First-principles data

Task: estimate the LDA result for Ge in Si(001) under As at Δμ = −0.08 eV.
Answer: surface energy 0.487 J/m², clearing potential -0.933 eV, mean surface stress 1.93 N/m, distance to a phase boundary 0.85 eV and segregation energy -0.0146 eV